Calculated properties

crystal  space group  case  functional  remark  average electron effective mass [m₀]
KYHfTiO6  F-43m, cubic  pressurized to 2 GPa  mBJ  -  0.64
Mg7S3Te4  R3m  -  DFT (PBEsol)  -  0.23
CSe2  P4_2/mnm, tetragonal  pressurized to 2 GPa  r2SCAN+D3(BJ)  -  0.71
C8H6N2O2S4  P-1, triclinic  pressurized to 0.5 GPa  r2SCAN+D3(BJ)  -  0.91
ordered Ag2GeS2Te0.5Se0.5  Cm, monoclinic  (001) biaxial strain, ε = +2%  DFT (PBEsol)  doubtful: the gap is so narrow that the bands may be inverted  0.07
Li3AuI4  Amm2  on the lattice of Li3AgI4  rev-vdW-DF2  -  0.24
B6NP5  Pmm2, orthorhombic  (001) in-plane biaxial strain of +3%, no out-of-plane cell relaxation  r2SCAN+D4  -  0.38
C32H30O8S2  P-1, triclinic  -  PBEsol+D3(BJ)  doubtful: the result may have an error that comes from the set-up or the analysis  4.24
MgB2GeO6  R-3, rhombohedral  shear strain of +4.5% between the [1-100] and [0001] directions  hybrid DFT (HSE06)  -  1.02
BeHg3S4  P-43m, cubic  -  AK13  -  0.21
GaBN2  P-4m2, tetragonal  [110] axis strained by +2%, remaining dimensions unchanged  DFT (PBEsol)  doubtful: the result may have an error that comes from the set-up or the analysis  0.46
NaNbS2  P-6m2  -2% biaxial strain in the (0001) plane  DFT-LDA  -  0.47